When the O2 interstitial in amorphous In-Ga oxide with a cation ratio of In:Ga = 1:2 (site bordering a void, molecular O2 with S = 1 for q = 0, O–In bond length 2.48 Å, other O without metal bonds) is calculated with DD-PBE0 (remark: a learned potential made the glass; not checked against measurements, and a related check on crystals missed; one site in one model), the transition level below conduction band (0/-2) is 1.22 eV, the transition level below conduction band (0/-1) is 1.26 eV and the transition level below conduction band (-1/-2) is 1.17 eV.